DFT (r2SCAN) run on K6O28Ta5V5 (space group Cm) finished: formation enthalpy = -2.75 eV per atom
DFT (r2SCAN) run on C8Pb2Zr9 (space group P-3m1) finished: formation enthalpy = -0.88 eV per atom
HSEsol run on Lu2SnO (space group Cmcm) finished: formation enthalpy = -2.00 eV per atom
DFT (r2SCAN) run on CoPtP (space group Pnma) finished: formation enthalpy = -0.40 eV per atom
DFT (r2SCAN) run on GaGeNaO4 (space group I-4) finished: formation enthalpy = -1.98 eV per atom
DFT-PBEsol run on Au6CuIn2 (space group P-62m) finished: formation enthalpy = -0.07 eV per atom
DFT (r2SCAN) run on N5Ta4Ti (space group P-62m) finished: formation enthalpy = -1.43 eV per atom
DFT (r2SCAN) run on Ca4HPt6Sm6 (space group P-31m), spin-unpolarized finished: formation enthalpy = -0.95 eV per atom
DFT (r2SCAN) run on Bi4CsGaTa13 (space group P4mm) finished: formation enthalpy = -0.03 eV per atom
DFT (r2SCAN) run on Pd2Rh6TeZn6 (space group P-4m2) finished: formation enthalpy = -0.40 eV per atom
r2SCAN+U run on Cu3IrO6Sc2 (space group C2/m) finished: formation enthalpy = -1.98 eV per atom
DFT (r2SCAN) run on LiCu5Pt6O12 (space group P2/m) finished: formation enthalpy = -0.73 eV per atom
DFT (r2SCAN) run on BiCeHf6O32Si8 (space group I-42m) finished: formation enthalpy = -3.23 eV per atom
DFT (r2SCAN) run on BaSrMgMoO6 (space group F-43m) finished: formation enthalpy = -2.88 eV per atom
r2SCAN+rVV10 run on O4RaZn3 (space group P2/c) finished: formation enthalpy = -1.87 eV per atom
DFT (r2SCAN) run on B12ClN3Sc7Ti3 (space group P3m1) finished: formation enthalpy = -1.30 eV per atom
DFT (r2SCAN) run on S3SeZn4 (space group P-43m) finished: formation enthalpy = -0.94 eV per atom
r2SCAN+rVV10 run on LiBr (lithium bromide) (space group F-43m) finished: formation enthalpy = -1.72 eV per atom; vs experimental value: LiBr (NaCl type, Fm-3m): formation enthalpy = -83.9 kcal/mol (298 K)
DFT (r2SCAN) run on C4Mo3Ta (space group P63/mmc) finished: formation enthalpy = -0.25 eV per atom
optB86b-vdW run on BiCuO2SSr (space group P4/nmm) finished: formation enthalpy = -1.52 eV per atom
rev-vdW-DF2 run on Zr2AsTe2 (space group R-3m) finished: formation enthalpy = -1.04 eV per atom
DFT (r2SCAN) run on N4OsSr4 (space group P-1) finished: formation enthalpy = -0.59 eV per atom
HSEsol run on Mg3Zn8InTe12 (space group P1) finished: formation enthalpy = -0.63 eV per atom
r2SCAN+rVV10 run on Cl2F4Sr3 (space group Amm2) finished: formation enthalpy = -3.78 eV per atom
DFT (r2SCAN) run on HfZrO4 (HZO) (space group Pmma) finished: formation enthalpy = -3.73 eV per atom
DFT (r2SCAN) run on Co5FeMn2Sn2 (space group I4/mmm) finished: formation enthalpy = -0.09 eV per atom
DFT (r2SCAN) run on Ta3Cr2Si3B (space group P63/mcm) finished: formation enthalpy = -0.56 eV per atom
DFT (r2SCAN) run on K4Se9Ta2 (space group P1) finished: formation enthalpy = -1.06 eV per atom
DFT (r2SCAN) run on Bi2CaO6 (space group P-31m) finished: formation enthalpy = -1.48 eV per atom
DFT (r2SCAN) run on C2CuS2Ta3 (space group R-3m) finished: formation enthalpy = -0.71 eV per atom
DFT (r2SCAN) run on Ta3Zr2 (space group P42/mnm), spin-unpolarized finished: formation enthalpy = 0.09 eV per atom
r2SCAN+rVV10 run on Cs5LaBi4Te10 (space group C2/m) finished: formation enthalpy = -0.94 eV per atom